Calculated properties

With MEAM (force field), we obtain for TiNi2 (space group Cmcm, orthorhombic) (remark: doubtful: it relaxed to a cell whose proportions differ from the given one's by over 8%) a mean atomic volume of 12.8 Å³ per atom. With PBEsol, we obtain for Mg2SeTe (space group R-3m) a reciprocal of the direction-averaged inverse hole effective mass of 0.297 m_0, a G_Hill of 37.42 GPa, a VRH Young's modulus of 92.12 GPa, an elastic modulus C11 of 106.1 GPa and an elastic modulus C12 of 31.86 GPa. With HSE06, we obtain for BaMg2Cu2 (space group I4/mmm, tetragonal) (+1.5% uniaxial strain along [001]) a frequency of the lowest Γ-point optical mode (negative values denote imaginary frequencies) of 88.59 cm^-1. With r²SCAN+SOC, we obtain for Zr2CuAs4 (space group P-4m2, tetragonal) a mean atomic volume of 18.5 Å³ per atom. With r²SCAN, we obtain for Hf4W (space group I4/m, tetragonal) a density of electronic states g(E) within roughly 0.2 eV on either side of the Fermi level of 1.161 states/eV per atom. With PBEsol, we obtain for FeB-type TiSi (-0.5% biaxial strain in the (001) plane) an electron-phonon interaction constant lambda of 0.113 and an electronic mean free path at T = 300 K of 16.20 nm. Calculations on Zn3CdAl4As4O4 (space group P1, triclinic) with BLYP yield a reciprocal of the direction-averaged inverse hole effective mass of 0.653 m_0. With r²SCAN, we obtain for MgCdZn2Te4 (space group P-42m) a ρ_calc of 5.133 g cm⁻³, a mean distance to the closest neighbouring atom of 2.703 Å, a lattice constant a of 6.281 Å, a lattice parameter c of 6.378 Å and a mean distance d_avg of the 4 nearest atoms from the Te site of 2.736 Å.